K2ZrTaC6 (space group Fm-3m) was studied in MACE-MPA-0 (machine-learned potential), where its volume equals 17.2 Å³ per atom.

ClFeMoSe₄ (space group P4/nmm, no. 129) was studied in sX-LDA, where its largest spin moment on one atom equals 4.299 μB.

Within EAM (force field), CuPt₂Zr (space group I4/mmm, no. 139) (remark: doubtful: it relaxed to a cell whose proportions differ from the given one's by over 8%) is found to have a lowest optical phonon at the zone centre (negative if imaginary) of 95.12 cm⁻¹.

BaCa₃Ge₄O₁₂ (space group Pm, no. 6) (-1.2% biaxial strain in the (100) plane) was studied in GGA-PBEsol, where its lattice constant a equals 5.401 Å, its lattice constant b equals 7.459 Å, its lattice constant c equals 5.299 Å, its density equals 5.757 g/cm³, its mean distance to the nearest neighbour equals 1.999 Å and its shortest distance from Ca to its first shell of neighbours equals 2.349 Å.